First-principles data

[DFT-r2SCAN] ordered Sr₀.₂₅Ca₀.₇₅Au in #123: states at Fermi level with spin-orbit coupling = 0.67 per eV per atom
[DFT-r2SCAN] ZrPd₁₂Bi₃ intermetallic in #123: volume = 17 Å³/atom